Computed values

Crystal, Case, Theory, Remark, Result
clean (100)-oriented TiN surface, "surface Ti atom (bonded to 5 N, and to Si of the adsorbate; 0.1 Å below the adsorbate-free surface's top heavy atom; one of 2 alike) beside the adsorbed product of the step SiCl3* → SiCl2* + Cl* (earlier: Si2Cl6 dissociates at its bond to SiCl3; SiCl3 = trichlorosilyl), coverage = 0.86/nm2", PBEsol ΔSCF on r2SCAN+rVV10 geometries, "its lab check passed, but had no case like this; the program warned about the relaxation's electronic state; the product may have lower forms", core-level Ti 2p3/2 binding-energy shift (relative to the substrate's own line) -0.12 eV
clean anatase TiO2(101), "surface Ti atom (bonded to 5 O, and to C of the adsorbate; 0.7 Å below the adsorbate-free surface's top heavy atom) beside intact adsorbed AlMe3, coverage = 0.86/nm2", r2SCAN ΔSCF on r2SCAN+rVV10 geometries, "its lab check passed, but had no case like this; less sure, as electrons probably drifted into a level that the hole pulls down; less sure for a transition metal in a compound", core-level Ti 2p3/2 binding-energy shift (relative to the substrate's own line) -0.17 eV; final-state (screening) part of the Ti 2p3/2 shift (relative to the substrate's own line) -0.17 eV